First-principles data

reaction Ni(Me-amd)2* → Ni(Me-amd)* + Me-amd* on Al-terminated NiAl(100), Me-amd: N,N'-dimethylacetamidinate
functional: rev-vdW-DF2
transition-state Ni–C bond length for the bond being broken: 2.43 Å
ν‡ (magnitude of the imaginary frequency, fixed slab): 90 cm-1
Q$_{ads}$^TS (Bader, net): -4.84 e
zero-point energy contribution to the forward activation barrier: -0.07 eV